Computed values

The (110) surface of TaNbN2 (space group Cmc21) (4.1 Å film) was studied in PET-OMat-S (machine-learned potential), where its surface energy equals 2.55 J/m².
The (100) facet of tetragonal ordered AlAs0.8Sb0.2 (space group No. 119) (8.2 Å film) was studied in PBEsol, where its surface energy equals 0.74 J/m².
Within r2SCAN+D3(BJ), the (11-20) facet of trigonal AlGaNP (space group No. 156) (8.7 Å film) (remark: doubtful: it includes the strain energy of another functional's geometry) is found to have a surface energy of 0.58 J/m².
Within SevenNet-0 (machine-learned potential), the (100) facet of tetragonal AlB2N3 (space group No. 119) (5.4 Å film) is found to have a surface energy of 0.33 J/m².
Within PBEsol, the (100) facet of tetragonal MoNW (space group No. 119) (6.3 Å film) is found to have a surface energy of 2.31 J/m².
The (11-20) facet of rhombohedral ordered Hf0.5Zr0.5C (space group No. 166) (4.9 Å film) was studied in PET-MAD-S 1.6 (machine-learned potential), where its surface energy equals 3.72 J/m².
The (11-20) surface of MgRuN2 (space group R3m) (9.8 Å film) was studied in r2SCAN+rVV10 (remark: doubtful: it includes the strain energy of another functional's geometry), where its surface energy equals 0.79 J/m².
The (100) facet of orthorhombic ordered Ba0.5Sr0.5F2 (space group No. 31) (6.0 Å film) was studied in PET-MAD-S 1.6 (machine-learned potential), where its surface energy equals 0.64 J/m².